First-principles data

OH-terminated α-cristobalite SiO2(101) with 4.9 OH nm⁻² as single silanols, reaction O-Si(SiCl3)Cl2* + Me2NNH2 → O-Si(SiCl3)Cl(NHNMe2)* + HCl (co-reactant's ligand exchange; following O-H* + Si2Cl6 → O-Si(SiCl3)Cl2* + HCl; the grafted Si is bonded to one O of the surface; SiCl3 = trichlorosilyl), 1.63 nm² cell
functional: HSE06-D3(BJ)//r²SCAN+rVV10
remark: not checked against measurements
adsorption energy before reaction (negative if bound): -0.93 eV
reaction energy (from the separated reactants to the separated products): -0.01 eV
reaction energy (from the separated reactants to the separated products, at the best site found): -0.13 eV
reaction energy (from the separated reactants to the adsorbed products, before desorption): -0.45 eV
desorption energy of the gaseous product: 0.44 eV